{"compound": "Si-I", "system": "Sb_{Si}-N_{i} pair, charge state +2, Cs symmetry", "method": "RPBE at r2SCAN's lattice", "⟨d(N–Si)⟩ (defect N, 2 neighbors, 64-site cell, 1 k-point) [Å]": 1.734}
{"compound": "F–H bond scission of HF* to F* + H* over the Al termination of Al3Ta(110)", "method": "optB88-vdW//rev-vdW-DF2", "remark": "the same calculation in rev-vdW-DF2 missed its lab check", "activation energy from the adsorbed reactant [eV]": 0.13, "ETS − E(gas-phase reactant) [eV]": -0.19}
{"compound": "MoO2Br2* → MoOBr2* + O* on Mo(110) precovered with 8.0 O/nm²", "system": "simulation cell of 1.12 nm² in the surface plane", "method": "harmonic transition-state theory on rev-vdW-DF2", "remark": "this method missed its lab check on clean surfaces' barriers; the barrier may be far too high, as the path may not begin at the reactant's lowest pose; the saddle has no imaginary mode on a rigid slab; the layer rearranges into a higher form than its reference, and a lower one may exist", "log10 of the reverse rate constant in s⁻¹ at 300 °C, per site at unit coverages": 8.4, "log10(reaction probability per collision from the gas) at 300 °C, site blocking by the layer ignored": 0.0}
{"compound": "Al1 Rh1", "space_group": "Pm-3m", "system": "Al vacancy at the antiphase boundary on (110), 1/2[1-11] translation, with the structure then moved off ideal parallel to the fault plane", "method": "DFT-r2SCAN", "remark": "not checked against measurements; the reference site may not be converged", "segregation energy at the site closest to the fault plane (negative = bound) [eV]": 1.183, "E_seg at the most stable site near the fault, negative for binding [eV]": 0.500}
{"compound": "beta-Si3N4", "system": "P_{N} defect, 6h site, 3 Si nearest neighbors, mean bond length 1.74 Å, growth limit giving the lowest formation energy, Δμ(P) = -0.11 eV and Δμ(N) = -2.04 eV vs. the elemental phases", "method": "r2SCAN with HSE06 band edges", "remark": "not converged with the cell's size; not checked against measurements", "charge-state +2 formation energy (EF at the VB maximum) [eV]": 2.08, "charge-state +1 formation energy (EF at the VB maximum) [eV]": 2.13, "charge-state 0 formation energy (EF at the VB maximum) [eV]": 3.09, "charge-state -1 formation energy (EF at the VB maximum) [eV]": 8.38, "charge-state -2 formation energy (EF at the VB maximum) [eV]": 13.29, "midgap formation energy [eV]": 3.09}
{"compound": "a-InGaZnO4 obtained at a quenching rate of 3 K ps⁻¹", "system": "O atom (bonded to 4 In; to 4 In and 1 Zn without the defect; 3.54 Å from the defect) at interstitial H (charge -1; as a hydroxyl; nearest metals Ga at 2.3 Å, Ga at 2.5 Å, In at 2.7 Å, In at 2.9 Å and Ga at 2.9 Å)", "method": "DFT-r2SCAN", "remark": "such values missed their lab check; a learned potential made the glass; it may ionize in a larger cell; metals trap two of the electrons, and in HSE06 such forms are almost never as stable as charge +1; includes a lasting rearrangement of the glass", "¹⁷O quadrupole coupling constant (C_Q) [MHz]": -1.33, "asymmetry parameter of the nuclear quadrupole interaction": 0.57}
{"compound": "anatase (TiO2)", "system": "Al_{Ti}-H_{i} pair, charge 0, atom: Al with 6 O at 1.85 to 1.96 Å, part of the defect", "method": "r2SCAN ΔSCF", "remark": "such values missed their lab check, which had only other elements", "Al 2p core-level shift with respect to Al_Ti in the -1 charge state [eV]": 0.10, "initial-state contribution to the Al 2p core-level shift relative to substitutional Al on the Ti site in charge state -1 [eV]": 0.08, "final-state relaxation contribution to the Al 2p BE shift (reference: Al on the Ti sublattice at charge -1) [eV]": 0.02}
{"compound": "monoclinic HfO2", "space_group": "P21/c", "system": "C_{O}-C_{O} pair, charge +1, spin 1/2, on the O site with 3 Hf at a mean 2.08 Å and the O site with 3 Hf at a mean 2.08 Å, about C1 symmetry, nucleus: O with 4 Hf at 2.13 to 2.30 Å, 2.73 Å from the atom with the most spin", "method": "r2SCAN on HSE06 geometries", "remark": "in a test radical the isotropic part was over 25% off the all-electron value", "isotropic ¹⁷O HFCC [MHz]": -7.40, "oxygen-17 anisotropic hyperfine constant b, defined by A∥ = a + 2b [MHz]": -2.27}
{"compound": "MoF6 adsorbed on bare Cu(111)", "system": "coverage 1.14 per nm², intact", "method": "rev-vdW-DF2", "remark": "the same calculation in r2SCAN+rVV10 missed its lab check", "Ead (negative values indicate attraction to the surface) [eV]": -0.93}
{"compound": "fluorinated α-Al2O3(1-102), with 8.2 terminal F and 8.2 bridging F per nm²", "system": "recoil ejection of F from the surface, F bonded to 1 surface Al atom and 0.01 Å lower than the highest atom, initial velocity along the outward normal, 1.22 nm² supercell, T = 0 K", "method": "DFT-r2SCAN", "remark": "not checked against measurements", "single-point removal energy of neutral F with no geometry optimization [eV]": 7.00}
{"compound": "gas-phase reaction GaCp → Ga + Cp", "method": "CCSD(T)//PBE0-D3(BJ)", "remark": "not checked against measurements", "BDE_298 [kJ mol⁻¹]": 355.7}
{"compound": "dissociative electron attachment to gas-phase SnF2Cl yielding Cl⁻ and SnF2", "method": "CCSD(T)//ωB97X-D3(BJ)", "remark": "not checked against measurements", "thermochemical onset at 0 K [eV]": -2.03}
{"compound": "clean TiSi2(001) with the C54 structure", "system": "reaction MoO2Cl2 → MoOCl* + O* + Cl* (in which further bonds part too), cell footprint 1.57 nm², gas pressure set to 10 Pa", "method": "transition-state theory on r2SCAN+rVV10", "remark": "this method missed its lab check on sticking probabilities; a lower path may exist; other bonds change too; the slab has a lower form; with estimated vibrations", "base-10 logarithm of the per-site net rate in s⁻¹ at 150 °C, assuming no competing reactions": 4.3, "base-10 logarithm of the per-site net rate in s⁻¹ at 250 °C, assuming no competing reactions": 4.2, "base-10 logarithm of the per-site net rate in s⁻¹ at 350 °C, assuming no competing reactions": 4.2, "base-10 logarithm of the per-site net rate in s⁻¹ at 450 °C, assuming no competing reactions": 4.1}
{"compound": "amorphous In-Ga-Zn oxide (In:Ga:Zn = 2:1:1)", "system": "Ga atom (bonded to 4 O; to 5 O without the defect; 2.18 Å from the defect) at an O vacancy (charge +2; the missing O was bonded to 1 In, 2 Ga and 1 Zn; nearest metals Ga at 2.1 Å, Ga at 2.2 Å, In at 2.7 Å, Ga at 3.0 Å and Zn at 3.1 Å)", "method": "DFT-r2SCAN", "remark": "not checked against measurements; a learned potential made the glass; includes a lasting rearrangement of the glass; without the cell's charged background, about 0.2 eV higher per unit of positive charge; with the core hole its sign may differ", "initial-state contribution to the Ga 1s binding energy shift from the average over Ga atoms in the defect-free film [eV]": 0.38, "initial-state Ga 1s core-level shift (CLS) from the same atom's binding energy in the pristine structure [eV]": 0.21}
{"compound": "non-crystalline Ga-Zn oxide of metal composition Ga:Zn = 1:1", "system": "O atom (bonded to 1 Ga and 3 Zn; 3.93 Å from the defect) at interstitial H (charge -1; as a hydroxyl; nearest metals Ga at 2.2 Å, Ga at 2.4 Å, Zn at 2.4 Å, Zn at 2.6 Å and Zn at 2.7 Å)", "method": "HSE06 on r2SCAN geometries", "remark": "such values missed their lab check; a learned potential made the glass; metals trap two of the electrons, and in HSE06 such forms are almost never as stable as charge +1; includes a lasting rearrangement of the glass", "¹⁷O quadrupole coupling constant (C_Q) [MHz]": -2.04}
{"compound": "Li-Nb co-doped wurtzite GaN with 4.17% Li and 4.17% Nb on the cation sites", "system": "unstressed single-domain crystal, disorder represented by a single Ga44Li2Nb2N48 quasirandom cell", "method": "DFT-PBEsol", "remark": "not checked against measurements", "stress-form piezoelectric constant (e33) [C m⁻²]": 0.84, "stress-form piezoelectric constant (e31) [C m⁻²]": -0.40, "stress-form piezoelectric constant (e15) [C m⁻²]": -0.26, "clamped-film piezoelectric coefficient e31,f [C m⁻²]": -0.64}
{"compound": "Ti3AlC(001)/a-HfO2/Ti3AlC(001) stack", "system": "Ti atom (bonded to 1 O at 2.00 Å, 1 C at 2.09 Å and 4 Al at 2.74 to 3.05 Å; in the electrode's outer plane) in a stack", "method": "LAK ΔSCF on r2SCAN geometries", "remark": "atoms' shifts narrowly missed their lab check; one small model of the interface; the stack's own moments are left out", "Ti 2p3/2 BE (vs. EF, calibrated to one measured line) [eV]": 454.14, "relative Ti 2p binding energy (mean line inside the electrode set to zero) [eV]": -0.03}
{"compound": "the gas-phase reaction Cu(hfac)2(SMe2) → Cu(hfac)2 + Me2S", "system": "hfac: hexafluoroacetylacetonato", "method": "ωB97M(2)//PBE0-D3(BJ)", "remark": "this method missed its lab check", "BDE_298 [kJ mol⁻¹]": 55.1}
{"compound": "elementary step CH2CHCH2O* + * → CHCHCH2O* + H* on Co(0001)", "method": "harmonic transition-state theory on r2SCAN+rVV10//rev-vdW-DF2", "remark": "the same calculation in rev-vdW-DF2 missed its lab check on barriers", "log10(kf/s⁻¹) at 200 °C": 5.6, "log10(kf/s⁻¹) at 300 °C": 6.9, "log10(kf/s⁻¹) at 400 °C": 7.9, "log10 of the reverse rate constant in s⁻¹ at 300 °C, per site at unit coverages": 8.1}
{"compound": "amorphous SiO2 with 4.1×10¹⁴ OH/cm²", "system": "reaction Mo(cht)(CO)3 → Mo(cht)(CO)2* + CO (Mo(cht)(CO)3 = tricarbonyl(cycloheptatriene)molybdenum) at a full inhibitor layer of acetic acid (bound by AcOH + OH* → C2H3O2* + H2O; 3.4 per nm²), lateral cell area: 1.45 nm²", "method": "rev-vdW-DF2//r2SCAN+rVV10", "remark": "not checked against measurements; a spectator ligand has slipped on or left its metal; one patch of a glass that a learned potential made; the slab has a lower form", "ΔE_rxn (separated reactants → adsorbed products) [eV]": 1.63}
{"compound": "gas-phase ion-pair formation e⁻ + Si(O)Me → SiO⁻ + CH3⁺ + e⁻", "method": "r2SCAN-D4//ωB97X-D3(BJ)", "remark": "not checked against measurements", "thermochemical onset at 0 K [eV]": 10.95}
{"compound": "Al(Me-amd)(CH3) adsorbed on Rh(111)", "system": "Me-amd: N,N'-dimethylacetamidinate", "method": "rev-vdW-DF2", "remark": "this method missed its lab check", "formation energy w.r.t. Al(s) + CH4(g) + NH3(g) + H2(g) [eV]": 1.30}
{"compound": "O3 on Si0.5Ge0.5(100) with mixed Si–Ge dimers, OH on the Si end and H on the Ge end, on alternate sides of the row", "system": "non-dissociative adsorption, θ = 0.82 nm⁻²", "method": "r2SCAN+rVV10", "remark": "the gap nearly closes, so it's sensitive to the cell and method; one random arrangement of the alloy; at best metastable, as a reacted form is lower in r2SCAN+rVV10; a bond of the surface opens", "shortest O-Si bond length between adsorbate and surface [Å]": 1.70, "largest Δr(O–O) upon adsorption [Å]": 0.232}
{"compound": "(2×2)-O_hcp/Ru(0001) at θ_O = 0.25", "system": "Cl atom (in Cl3OW; bonded to W, and to Ru of the surface; one of 2 alike) of reacted WOCl4 (split into Cl3OW (on O and Ru) and Cl (on Ru)), areal coverage of 0.99 per square nanometer", "method": "r2SCAN ΔSCF on r2SCAN+rVV10 geometries", "remark": "its lab check passed, but had no case like this; other products may be lower", "Cl 2p3/2 BE (vs. EF, one-point calibration to experiment) [eV]": 198.52}